Q: What does rVV10 give for Hf3S3Se2Te in P3m1 (biaxially strained by +2.25% in the (0001) plane)?
A: The calculated electronic band gap is 0.00 eV.

Q: What does LAK give for Hf4CoSi in I422?
A: The calculated electronic band gap is 0.00 eV.

Q: What does HSE06 give for InAlPSb in Pmm2?
A: The density ρ is 4.520 g cm⁻³, the average distance from each atom to its closest neighbor is 2.566 Å, the lattice constant a is 4.234 Å, the unit cell dimension b is 4.265 Å, the unit-cell parameter c is 11.98 Å and the mean bond length between the P site and its 4 nearest neighbours is 2.483 Å.

Task: estimate the r2SCAN result for Ti2NiAg in P4mm.
Answer: density of states within about 0.2 eV of the Fermi energy 0.583 states/eV per atom and average vF 3.490 10⁵ m/s

Task: estimate the PBEsol result for Lu2Pd2Ge in Immm.
Answer: cell volume per atom 19.1 Å^3/atom

Q: What does PBEsol give for HgZn2SeTe2 in Imm2 (+0.5% strain applied along the [010] axis)?
A: The lowest ω_opt(Γ) (< 0 if imaginary) is 28.84 cm-1.

Task: estimate the optB88-vdW result for LaZn3In in I4mm.
Answer: lowest ω_opt(Γ) (< 0 if imaginary) 40.32 cm-1

Q: What does HSE06 give for TaIrCoAl in R3m?
A: The cell volume per atom is 14.4 Å^3/atom.

Task: estimate the r2SCAN result for Sr3BiBr3 in Pm-3m.
Answer: cell volume per atom 38.8 Å^3/atom

Q: What does PBEsol give for TiWCu in P4/nmm?
A: The ΔHf is -0.14 eV per atom.

Q: What does r2SCAN give for ZrPd2 in Fmmm?
A: The cell volume per atom is 17.2 Å^3/atom.

Task: estimate the DD-r2SCANH result for Ca2Si3GeO10 in P-1.
Answer: calculated electronic band gap 8.12 eV

Q: What does r2SCAN+rVV10 give for Ge2MnSe4 in R-3m (at 1 GPa) (remark: without LO-TO splitting)?
A: The highest phonon wavenumber at q = 0 (without LO–TO splitting) is 262 cm-1.

Q: What does r2SCAN give for ordered In0.8Ga0.2As in Imm2?
A: The lowest ω_opt(Γ) (< 0 if imaginary) is 47.63 cm-1, the κl,avg (300 K) is 15.31 W/m·K and the mean phonon thermal conductivity κph at 300 K, excluding phonon-isotope scattering is 15.34 W/m·K.

Q: What does TASK give for PNO2F6 in C2/m (under an applied pressure of 1 GPa)?
A: The calculated electronic band gap is 4.31 eV.

Task: estimate the r2SCAN result for Ag2SiTe3 in Imm2.
Answer: lattice constant a 4.349 Å, unit cell dimension b 13.09 Å, unit-cell parameter c 6.430 Å, density ρ 5.684 g cm⁻³ and average distance from each atom to its closest neighbor 2.611 Å

Q: What does PBEsol+D3(BJ) give for AgLaF4 in P4/mmm?
A: The calculated electronic band gap is 2.67 eV.

Q: What does PET-OMAD-S (machine-learned potential) give for Mn3Fe in Pm-3m?
A: The cell volume per atom is 10.2 Å^3/atom.

Q: What does r2SCAN give for InPS3Se in P1 (-3% strain applied along the [001] axis)?
A: The E_strained − E_unstrained is 2.913 meV atom⁻¹ and the tension-positive uniaxial stress is -1.180 GPa.

Q: What does HSE03 give for Sc2Zr2Ag in I4/mmm?
A: The cell volume per atom is 22.4 Å^3/atom.

Q: What does r2SCAN+SOC give for Be2CdZn2Se5 in R3m?
A: The cell volume per atom is 21.6 Å^3/atom.

Task: estimate the r2SCAN+D3(BJ) result for Mg3Zn3S5Se in P3m1 (remark: doubtful: it includes the strain energy of another functional's geometry).
Answer: ΔHf -1.32 eV per atom

Q: What does PBEsol give for InTeS in Cmcm?
A: The bulk modulus B0 is 41 GPa.

Task: estimate the PBEsol result for Al3InPAsSb2 in Cm.
Answer: aggregate compressional wave velocity VP 4.805 km s⁻¹, polycrystalline transverse sound velocity 2.655 km s⁻¹ and θD^el 295.8 K